| compound | symmetry | method | result |
|---|---|---|---|
| BiCu4FePbS6 | Pmc21 | r2SCAN shifted to the HSE06 gap | refractive index at 589 nm (along a) 3.97; refractive index at 589 nm (along b) 4.05; refractive index at 589 nm (along c) 3.79 |
| La3IrO7 | Cmcm | r2SCAN shifted to the HSE06 gap | refractive index at 589 nm (along a) 2.53; refractive index at 589 nm (along b) 2.53; refractive index at 589 nm (along c) 3.28 |
| C10H5ClF2N2OS | P-1 | r2SCAN+rVV10 shifted to the HSE06 gap | refractive index at 589 nm (at 14° from b) 1.57; refractive index at 589 nm (at 36° from a) 1.93; refractive index at 589 nm (at 53° from c) 2.18 |
| K2Li2SnTe4 | Fmm2 | r2SCAN+rVV10 shifted to the HSE06 gap | refractive index at 589 nm (along a) 2.76; refractive index at 589 nm (along b) 2.71; refractive index at 589 nm (along c) 3.03 |
| CsTa(AsO4)2 | C2/m | r2SCAN shifted to the HSE06 gap | refractive index at 589 nm (along b) 1.72; refractive index at 589 nm (along a) 1.74; refractive index at 589 nm (perpendicular to the ab plane) 1.76 |
| HgIn2S3Te | P1 | r2SCAN+rVV10 shifted to the HSE06 gap | refractive index at 589 nm (at 40° from a) 2.93; refractive index at 589 nm (at 55° from c) 3.00; refractive index at 589 nm (at 45° from c) 3.06 |
| I6Mg2V | P-31m | r2SCAN+U+rVV10 shifted to the HSE06 gap | refractive index at 589 nm (across c) 2.13; refractive index at 589 nm (along c) 2.07 |
| Cl2PdTe | P-1 | r2SCAN+rVV10 shifted to the HSE06 gap | refractive index at 589 nm (at 16° from c) 3.66; refractive index at 589 nm (at 33° from b) 3.94; refractive index at 589 nm (at 23° from a) 4.37 |
| C4H20N18O2 | P-1 | r2SCAN+rVV10 shifted to the HSE06 gap | refractive index at 589 nm (at 33° from b) 1.48; refractive index at 589 nm (at 28° from a) 1.76; refractive index at 589 nm (at 39° from c) 1.81 |
| CaSbO2I | Cmcm | r2SCAN shifted to the HSE06 gap | refractive index at 589 nm (along a) 2.31; refractive index at 589 nm (along b) 2.20; refractive index at 589 nm (along c) 2.30 |
| Br5CaK2Li | Cmc21 | r2SCAN+rVV10 shifted to the HSE06 gap | refractive index at 589 nm (along a) 1.74; refractive index at 589 nm (along b) 1.74; refractive index at 589 nm (along c) 1.73 |
| C20H30Cl2O2P2Pt | P-1 | r2SCAN+rVV10 shifted to the HSE06 gap | refractive index at 589 nm (at 43° from a) 1.70; refractive index at 589 nm (at 38° from b) 1.84; refractive index at 589 nm (at 24° from c) 1.90 |